DFT results

Within r2SCAN, a Zn atom (bonded to 4 O; 2.97 Å from the defect) at interstitial H (charge -1; as H on metal; nearest metals Ga at 1.5 Å, Zn at 2.3 Å, Ga at 2.5 Å, Ga at 2.9 Å and Zn at 3.0 Å) in InGaZnO4 in the amorphous state (remark: not checked against measurements; a learned potential made the glass; the structure isn't a minimum in HSE06; usually not the lowest form at this charge; without the cell's charged background, about 0.2 eV higher per unit of positive charge; with the core hole its sign may differ) is found to have an initial-state Zn 1s core-level shift (CLS) from the mean Zn binding energy in the defect-free film of -0.14 eV and an initial-state ΔBE(Zn 1s) vs. the same atom without the defect of 0.11 eV.